Compound & Space group & System & Theory & Remark & Result \\
\hline
amorphous SiO$_{2}$ surface with an OH density of 4.1 nm⁻² & - & reaction O-H* + Hf(NMe2)4 → O-Hf(NMe2)3* + HNMe2 (Hf(NMe2)4 = tetrakis(dimethylamido)hafnium) at a full inhibitor layer of butyltrihydroxysilane (bound by Si(nBu)(OH)3 + H* → SiC4H11O2* + H2O; 2.8 per nm²), less one molecule per cell,, A = 1.45 nm² per cell & HSE06-D3(BJ)//r²SCAN+rVV10 & not checked against measurements; from a constrained structure, not a true saddle; one patch of a glass that a learned potential made; the slab has a lower form & apparent activation energy relative to the separated reactants -1.47 eV \\
Nb & Im-3m & fully relaxed (112)[-1-11] shear deformation & r2SCAN & the structure may change to another form before the highest stress & minimum phonon frequency over q-points commensurate with a small supercell at a shear strain of 21% (excluding acoustic modes at Γ, imaginary given as negative) 1.20 THz \\
underdense amorphous InGaZnO$_{4}$ of density 5.24 g/cm³ & - & non-defective cell, melt-quench realization 4 & LAK ΔSCF on r²SCAN geometries & such values missed their lab check; a learned potential made the glass & shift in the average binding-energy separation (O 1s minus In 3d) with respect to crystalline In$_{2}$O$_{3}$ 0.17 eV; change in the average O 1s − Ga 2p binding energy difference relative to crystalline β-Ga$_{2}$O$_{3}$ -0.17 eV; shift in the average binding-energy separation (O 1s minus Zn 2p) with respect to crystalline ZnO -0.24 eV \\
Ga DB (As_2O back-bonded) near Al$_{2}$O$_{3}$/In$_{0.5}$Ga$_{0.5}$As(001) with cation termination & - & 0.5 Å into the In0.5Ga0.5As from interface 2, the lower cation-terminated (001) face of In0.5Ga0.5As against Al2O3, total charge 0, reaction: Ga-H + H′2 → Ga-H′ + HH′ & HISS & one path at one site in one model; not checked against measurements & reverse energy barrier 0.88 eV \\
GeH(GeH$_{3}$)(OH)-H + HO$_{2}$⁻ reaction (aqueous Ge–H oxidation, Ge cluster model) & - & extra explicit H2O: 3, etchant: 1 mol/L, reaction type: multistep oxidation & ωB97M-V/SMD//B3LYP-D4 & this method missed its lab check; probably too high, as this functional overestimates saddles with a long O-O bond & electronic energy of the second transition state relative to the separated reactants (H-O forms, Ge-H breaks and O-O breaks) 63.1 kJ/mol \\
interstitial O in amorphous In-Ga-Zn oxide (In:Ga:Zn = 4:1:1) & - & at a site where it rests at charge 0 as a peroxide ion, with O bonded to In at 2.12 Å, In at 2.29 Å, and O bonded to Ga at 2.07 Å, In at 2.17 Å, In at 2.49 Å, Fermi level at the conduction band minimum, against ½O2 & HISS & a learned potential made the glass; not checked against measurements, and a related check on crystals missed; one site in one model & ΔE$_{f}$ (charge 0) 0.64 eV \\
reaction BBr$_{3}$(CO)⁺(g) → BBr$_{3}$⁺(g) + CO(g) & - & - & ωB97M-V//ωB97X-D3(BJ) & not checked against measurements & ΔE$_{diss}$(0 K) 0.57 eV \\
HCl adsorbed on Al-terminated θ-CuAl2(001) & - & - & RPBE//rev-vdW-DF2 & the same calculation in rev-vdW-DF2 missed its lab check on binding energies; some starts fell apart, so it may be short-lived & adsorption Gibbs free energy ΔG$_{ads}$(T, p) at T = 200 °C and p = 10 Pa, harmonic approximation 0.91 eV; adsorption Gibbs free energy ΔG$_{ads}$(T, p) at T = 300 °C and p = 10 Pa, harmonic approximation 1.10 eV; adsorption Gibbs free energy ΔG$_{ads}$(T, p) at T = 400 °C and p = 10 Pa, harmonic approximation 1.30 eV \\